compound  space group  case  functional  E(ε) − E(0) [meV atom⁻¹]  mean in-plane stress (negative in compression) [GPa]
Al5AsSb4  R3m  -2.4% biaxial strain in the (0001) plane  r²SCAN  13.70  -3.353
AlPO4 (aluminum phosphate)  P21  (001) biaxial strain, ε∥ = +2.4%, ε⊥ = 0  PET-OMat-S (machine-learned potential)  1.170  0.437
Al3P2As  I-4m2  +1.5% (001) biaxial strain  PET-OMat-S (machine-learned potential)  3.541  1.710
Li3PTeSe3  Cm  -0.75% (100) biaxial strain  PBEsol  0.445  -0.383